DFT results

| compound | system | method | remark | result |
|---|---|---|---|---|
| C on O's site near the interface of amorphous Al2O3 on β-Ga2O3(-201) | interface 1, 0.8 Å deep in β-Ga2O3 | r2SCAN | one site in one model; a metastable level in HSE06; includes a wider rearrangement of the stack; the same calculation in HSE06 missed its lab check | Fermi-level position of the +5/+4 charge-state crossover above the β-Ga2O3 VBM 0.82 eV; Fermi-level position of the +3/+2 charge-state crossover above the β-Ga2O3 VBM 2.04 eV; Fermi-level position of the +2/+1 charge-state crossover above the β-Ga2O3 VBM 1.56 eV |
| C on O's site with added H near the interface of amorphous SiO2 on β-Ga2O3(-201) | 3.2 Å into the β-Ga2O3 from interface 1 | HISS | one site in one model; the passivant doesn't stay bonded at the defect; includes a wider rearrangement of the stack; an unsure charge correction; its depth differs with its charge; the same calculation in HSE06 missed its lab check | Fermi-level position of the +7/-1 charge-state crossover above the β-Ga2O3 VBM 3.49 eV |